Computed values

## α-cristobalite SiO2(101) with 4.9 single silanols per nm², band of the O-H stretch of OH bonded to Hf and Si (one mode per cell) at the reacting site after the step O-H* + HfCp(NMe2)3 → O-Hf(NMe2)3* + CpH, 1.6 nm² cell
rev-vdW-DF2 results
remark: such values missed their lab check in r2SCAN+rVV10; the product may have lower forms
band position (harmonic approximation): 3583 cm-1